Calculated properties

Crystal; Space group; Method; Result; experimental value
SiS2; P4_2/nmc; PBEsol, with the gap widened to HSE06's; "electronic part of the relative permittivity after widening the bandgap to that of HSE06 4.7; static dielectric constant ε0 with a scissor correction to the HSE06 gap 7.2"; -
K2Na3SiP3; Pnma; DFT (r2SCAN); total magnetic moment per atom 0.00 μB per atom; -
Zn3SeS2(13-3) surface; Cc; r2SCAN+rVV10; surface energy 0.64 J m-2; -
Sr(IO3)2·H2O(210) surface; P2_1/c; DFT (r2SCAN); surface energy 0.41 J m-2; -
CaZr3O; Cmcm; DFT (r2SCAN); E_f -0.96 eV/atom; -
Ag5Zn4Al; P4/mmm; DFT (r2SCAN); "theoretical density 8.81 g/cm^3; ΔE vs. competing phases 26 meV atom⁻¹; crystal binding energy relative to isolated atoms 2.41 eV/atom; DOS at the Fermi level 0.22 per eV per atom"; -
Pb3TiO5; P2_1; DD-RSH-CAM with spin-orbit coupling; calculated Eg 3.87 eV; -
rutile GeO2; P42/mnm; hybrid DFT (HSE06); E_f -1.70 eV/atom; formation enthalpy -580 kJ/mol (α, tetragonal)